First-principles data

ordered Ta₀.₅Nb₁.₅Se in P4mm was studied in r2SCAN, where its net magnetic moment μ equals 0.00 μ_B/atom. Within r²SCAN+rVV10, the (20-1) surface of Ca2AgZn3 in Cm is found to have a surface formation energy of 0.83 J m⁻².